Computed values

When the gas-phase ligand exchange Ta((CH3)3CN)(N(CH3)2)3 + AlH3 → TaH((CH3)3CN)(N(CH3)2)2 + AlH2(N(CH3)2) is calculated with ωB97M-V//ωB97X-D3(BJ) (remark: not checked against measurements), the ΔG_rxn (400 °C, 1 bar) is -37.8 kJ/mol.